First-principles data

r²SCAN gives neutral interstitial hydrogen in Al₆As₄SbP in C222 (24-atom cell) a largest shift of a host atom of 0.419 Å. r2SCAN+D3(BJ) gives a neutral S interstitial in NbSnS4 in P3m1 (24-atom cell) a largest shift of a host atom of 1.095 Å. GGA-PBE gives a neutral vacant oxygen site (next to 1 Ti) in barium titanium oxide in Amm2 (30-atom cell) a largest shift of a host atom of 0.334 Å. GGA-PBE gives a neutral vacant carbon site (next to 1 Si) in GeSi₃C₃Sn in P3m1 (32-atom cell) a largest shift of a host atom of 0.170 Å. GGA-PBEsol gives neutral interstitial carbon in tungsten disilicide in Immm (under -0.5% of biaxial strain in the (100) plane, 27-atom cell) a largest shift of a host atom of 0.234 Å. GGA-PBEsol predicts that a neutral beryllium interstitial in Be₂YTaSi₂ in P3̄m1 (24-atom cell) has a largest shift of a host atom of 0.493 Å. r²SCAN gives a neutral Si interstitial in Hf2IrPtSi2 in Pmc21 (24-atom cell) a largest shift of a host atom of 0.414 Å. GGA-PBEsol gives a neutral zirconium interstitial in HfZr₃O₈ in P4̄2m (24-atom cell) a largest shift of a host atom of 0.186 Å. GGA-PBE gives neutral interstitial copper in Ba₂ScTaO₆ in P4/mmm (30-atom cell) a largest shift of a host atom of 0.485 Å. GGA-PBEsol predicts that a neutral nitrogen interstitial in Sc₃In₂N₅ in C2/m (30-atom cell) has a largest shift of a host atom of 0.632 Å. GGA-PBE predicts that a neutral Li interstitial in ZnO in F-43m (32-atom cell) has a largest shift of a host atom of 0.146 Å. GGA-PBEsol gives a neutral B interstitial in Li in Fm-3m (36-atom cell) a largest shift of a host atom of 0.694 Å. r²SCAN gives a neutral vacant oxygen site (next to 1 Ge) in Sn₂GeSiO₈ in C2 (24-atom cell) a largest shift of a host atom of 0.274 Å. GGA-PBE gives a neutral H interstitial in rock-salt ZrN in Fm-3m (32-atom cell) a largest shift of a host atom of 0.135 Å. GGA-PBE gives neutral interstitial boron in platinum in Fm3̄m (27-atom cell) a largest shift of a host atom of 0.092 Å. rVV10 predicts that neutral interstitial oxygen in NbMoS₄ in P6̄m2 (under +3% of biaxial strain in the (0001) plane, 24-atom cell) has a largest shift of a host atom of 0.318 Å. GGA-PBE gives neutral interstitial fluorine in Si₂GeO₆ in C2 (36-atom cell) a largest shift of a host atom of 0.569 Å. GGA-PBEsol predicts that a neutral N interstitial in rock-salt ScN in Fm-3m (54-atom cell) has a largest shift of a host atom of 0.609 Å. GGA-PBE gives neutral interstitial boron in HfTi₂N₃ in P3̄m1 (24-atom cell) a largest shift of a host atom of 0.460 Å. DFT-LDA gives a neutral Se interstitial in CdHgSSe in P3m1 (36-atom cell) a largest shift of a host atom of 1.337 Å. r²SCAN gives neutral interstitial lithium in scotlandite (lead(II) sulfite) (40-atom cell) a largest shift of a host atom of 0.530 Å. GGA-PBEsol predicts that a neutral titanium interstitial in PZT 50/50 in Pm (30-atom cell) has a largest shift of a host atom of 0.915 Å. GGA-PBE predicts that a neutral nitrogen interstitial in YScGaN₃ in P3m1 (under -3% of biaxial strain in the (0001) plane, 24-atom cell) has a largest shift of a host atom of 0.595 Å. GGA-PBE predicts that a neutral O interstitial in Ge2N2O in Cmc21 (30-atom cell) has a largest shift of a host atom of 0.543 Å.